Task: estimate the r2SCAN result for Cu2CdGeSe3S (Cm).
Answer: volume 22 Å³/atom

Task: estimate the r2SCAN result for a neutral Ir vacancy (V_Ir) in cubic MgIr8Ga7 (Pm-3m).
Answer: net magnetic moment of the vacancy supercell relative to the pristine supercell 0.00 μB

Q: What does r2SCAN give for monoclinic Cu2MgZrO4 (P2/m)?
A: The volume is 13 Å³/atom.

Q: What does r2SCAN give for monoclinic Na4Ga3Ge3O12(OH) (Cc)?
A: The shear modulus is 19 GPa and the tensile modulus is 52 GPa.

Task: estimate the r2SCAN+rVV10 result for (NO2)SbF6 (Cmmm).
Answer: formation energy from the elements -1.8 eV atom⁻¹

Q: What does G0W0 from r2SCAN (with r2SCAN's spin-orbit coupling added) give for Be3WN4 (Pmn21)?
A: The calculated lowest direct energy gap at the G0W0 level including spin–orbit interaction is 4.69 eV and the calculated energy of the minimum direct gap above Eg in G₀W₀ with SO coupling is 0.28 eV.

Task: estimate the r2SCAN result for the tetragonal HfZrAgH3(001) surface (P4/nmm).
Answer: electron work function 4.0 eV

Q: What does r2SCAN+U give for tetragonal BaCu2O4 (P4/mbm)?
A: The density is 4.90 g/cm³ and the energy above the convex hull of competing phases is 69 meV per atom.